DFT results

cubic gallium(III) antimonide (GaSb) in F4̄3m, F interstitial at the Ga-core 90° Shockley partial dislocation, Burgers vector 1/6⟨112⟩, line along ⟨110⟩, glide plane (111), core structure: glide set, with the double-period reconstruction, one defect per 17.3 Å of line
functional: r2SCAN
shortest interatomic distance to F at the core in charge state 0: 1.91 Å
Löwdin charge on F at the dislocation core in charge state 0: -0.46 e
distance r from the core center, most stable site, charge state 0: 1.8 Å
excess Voronoi cell volume in the defect-free core at its preferred segregation site (charge state 0): -1.3 %